{"formula": "Cu substituting for Ru at the Σ5 (310)[001] symmetric tilt grain boundary in CsCl-type RuAl", "case": "substituting on the most open Ru site, one solute atom per 0.84 nm²", "xc": "DFT-r2SCAN", "remark": "not checked against measurements", "segregation energy relative to a substitutional site in bulk RuAl (negative = favorable segregation) [eV]": 0.04}